DFT results

Q: What does r²SCAN give for barium bromate [C2/c, no. 15]?
A: The energy above the convex hull is 119 meV per atom, the cohesive energy of the solid is 3.16 eV atom⁻¹ and the crystal density is 3.99 g/cc.